r2SCAN meta-GGA predicts that a V_O defect decorated with H and F in the vicinity of the a-SiO2-on-a-InGaZnO4 interface (structural model 2) (d_int = 0.4 Å (in a-SiO2, from interface #1)) (remark: one site in one model; includes a wider rearrangement of the stack; not checked against measurements) has a binding energy (positive if bound) relative to a free H atom and a free F atom (charge 0 before and after) of 7.37 eV.